[r²SCAN+rVV10] OH-terminated α-cristobalite SiO2(101) with 4.9 single Si-OH groups per nm², band of the O-H stretch of weakly hydrogen-bonded OH bonded to Si (mixed with the O-H stretch of hydrogen-bonded OH bonded to Hf; one mode per cell) at the reacting site after the step O-HfBr3* + H2O → O-HfBr2(OH)* + HBr (earlier: HfBr4 binds at O-H and loses Br as HBr), 1.6 nm² cell (remark: such values missed their lab check in r2SCAN+rVV10; the product may have lower forms; rough for a hydrogen-bonded group): Morse estimate of the anharmonic vibrational wave number = 3456 cm^-1